MnO2Zn in I4_1/amd by HSE06 hybrid DFT → calculated minimum direct band gap 2.36 eV, ρ 6.12 g/cm^3, formation energy ΔEcp relative to the most competing phases 90 meV atom⁻¹